Computed values

Task: estimate the hybrid DFT (HSE06) result for arsenic substituting for oxygen (AsO) (next to 3 Ca and 3 Mg) in Ca2MgO3 (P-3m1) (1/12 substitution).
Answer: unit cell dimension a 3.403 Å, c lattice constant 8.074 Å, average nearest-neighbor distance at the 6-coordinate dopant site 2.579 Å and change in average atomic volume 10.18 %

Q: What does hybrid DFT (HSE06) give for a neutral gallium vacancy (VGa) in Ga2Al5BAs8 (Fmm2) (pure-element reservoirs, 32-atom supercell) (remark: doubtful: it includes the strain energy of another functional's geometry)?
A: The E_f is 4.37 eV.

Q: What does hybrid DFT (HSE06) give for a neutral boron interstitial defect (B_i) in AgCu4Al3 (Pmma) (32-atom simulation cell)?
A: The N(E) within ~0.4 eV of E_F is 0.172 states/eV per atom.

Task: estimate the MS0 result for antimony substituting for hafnium (SbHf) (site 2 of 2) in Hf2TaSnS8 (P3m1) (1/8 substitution) (remark: doubtful: it includes the strain energy of another functional's geometry).
Answer: substitution energy 4.93 eV

Q: What does SOGGA give for P substituting for N in Ti3FeN (Cmcm) (1 in 6)?
A: The N(E) within ~0.4 eV of E_F is 0.743 states/eV per atom.

Task: estimate the PET-OMat-S (machine-learned potential) result for W2MoCrN4 (P-62m).
Answer: atomic volume 9.7 Å^3/atom

Measurements on bulk PdSn (B31, Pnma) find a band gap of 0 eV (a metal, no gap).
Q: What does N12 give for the (10-10) surface of PdSn (P63/mmc) (3.5 Å film)?
A: The computed energy band gap is 0.00 eV.

Task: estimate the mBEEF result for Mg4RuRhIrAu (P2/m).
Answer: N(E) within ~0.4 eV of E_F 0.665 states/eV per atom

Task: estimate the DFT (r2SCAN) result for a neutral scandium vacancy (VSc) in LaScZn2 (P4/mmm) (32-atom simulation cell).
Answer: N(E) within ~0.4 eV of E_F 0.873 states/eV per atom

Q: What does HSE12+SOC give for a two-dimensional (2D) nanosheet of SnPt3S4Se4 (Cm) (2 monolayers)?
A: The computed min. direct gap is 1.774 eV.

Q: What does HISS give for a LaPdAgSn2(100) slab (P4/nmm) (film thickness 9.1 Å)?
A: The vacuum work function is 4.20 eV.

Task: estimate the DFT (LDA) result for Zr5P2S4 (R-3m).
Answer: N(E) within ~0.4 eV of E_F 0.363 states/eV per atom

Task: estimate the hybrid DFT (HSE06) result for a SrOsO3(001) slab (C2/m) (film thickness 4.1 Å) (remark: doubtful: it includes the strain energy of another functional's geometry).
Answer: surface energy per unit area 0.85 J m⁻²

Q: What does LAK give for a neutral magnesium vacancy (VMg) (site 4 of 4) in Mg4CdTe5 (Cm) (pure-element reservoirs, 30-atom supercell) (remark: doubtful: it includes the strain energy of another functional's geometry)?
A: The E_f is 4.16 eV.

Task: estimate the r²SCAN+D3(BJ)-ATM result for Ti12Al4C7P (P-6m2) (two solute atoms far from each other).
Answer: N(E) within ~0.4 eV of E_F 0.317 states/eV per atom and E(pair) − E(isolated defects) -0.196 eV

Task: estimate the PET-OMat-S (machine-learned potential) result for germanium substituting for aluminum (GeAl) in Ag7Al (P4/mmm) (1/4 substitution).
Answer: substitution energy 0.67 eV

Q: What does DFT (r2SCAN) give for Sc substituting for Zr in Zr3Au3Cu2 (P-62m) (1 in 9)?
A: The N(E) within ~0.4 eV of E_F is 0.812 states/eV per atom.

Q: What does hybrid DFT (HSE06) give for the (100) surface of LiAuS2 (C2/m) (10.1 Å film) (remark: doubtful: two programs disagree under PBEsol)?
A: The computed energy band gap is 1.39 eV.

Task: estimate the DFT (PBEsol) result for a neutral oxygen vacancy (VO) (site 2 of 3) in FeSO4 (ferrous sulfate) (Pmn2_1) (pure-element reservoirs, 24-atom supercell) (remark: not the ground state).
Answer: E_f 2.44 eV

Q: What does DFT (PBEsol) give for a TiCo(010) slab (Pnma) (film thickness 8.1 Å) (remark: doubtful: this method may have relaxed the cell to another structure than the given one)?
A: The surface energy per unit area is 2.58 J m⁻².

Task: estimate the hybrid DFT (HSE06) result for a SrPt4Ga2(001) slab (P4_2/mnm) (film thickness 10.0 Å) (remark: doubtful).
Answer: N(E) within ~0.2 eV of E_F 0.257 states/eV per atom

Task: estimate the DFT (r2SCAN) result for Cd3Se2Te (I-4m2).
Answer: G_Hill 14.69 GPa, Young's modulus (Voigt–Reuss–Hill average) 39.99 GPa, C11 72.89 GPa, C12 29.44 GPa, C13 42.06 GPa and C33 57.70 GPa

Task: estimate the DFT (PBEsol) result for InGa3AlP5 (Imm2).
Answer: unit cell dimension a 3.909 Å, b-axis lattice constant 3.909 Å, c lattice constant 27.71 Å, density ρ 3.967 g/cm3, nearest-neighbor distance averaged over all atoms 2.381 Å and shortest interatomic distance 2.361 Å

Q: What does DFT (r2SCAN) give for the (110) surface of TaNbMoMn (F-43m) (6.6 Å film)?
A: The nearest-neighbor distance averaged over all atoms is 2.684 Å, the film thickness (nucleus to nucleus) is 4.449 Å and the shortest interatomic distance is 2.653 Å.

Q: What does WC give for niobium substituting for zirconium (NbZr) (next to 6 Te) in a sheet of Zr2SeTe3 (1/12 substitution) (remark: doubtful)?
A: The vacuum work function is 4.96 eV.

Q: What does PBEsol+DMFT give for cobalt substituting for palladium (CoPd) (site 1 of 4) in Pd20Te7 (R-3) (1/20 substitution)?
A: The maximum PM-phase persistent d-shell moment is 1.831 Bohr magnetons and the largest equal-time local magnetic moment of any d shell is 1.949 Bohr magnetons.

Task: estimate the PET-OMAD-S (machine-learned potential) result for ScTiGe (P4/nmm).
Answer: atomic volume 18.0 Å^3/atom

Q: What does sX-LDA give for P substituting for C (site 2 of 2) in AgC2O2 (P21/c) (6.25% P) (remark: doubtful)?
A: The computed max. energy gap near E_F is 1.303 eV.

When PtCu (R-3m) is measured, a = 2.7, c = 12.9 Å (L1_1 (rhombohedral, ordered)).
Q: What does DFT (r2SCAN) give for L1₁-ordered PtCu?
A: The unit cell dimension a is 2.716 Å and the c lattice constant is 12.79 Å.

Q: What does DFT (r2SCAN) give for CdAs4 (P2_1/c)?
A: The atomic volume is 24.6 Å^3/atom.

Task: estimate the r²SCAN+rVV10 result for LaScNi2Sn2 (C2/m).
Answer: N(E) within ~0.4 eV of E_F 0.515 states/eV per atom

Task: estimate the DFT (PBEsol) result for Hg substituting for Al in In2AlAs3 (Cm) (1 in 5) (remark: doubtful).
Answer: substitution energy 1.54 eV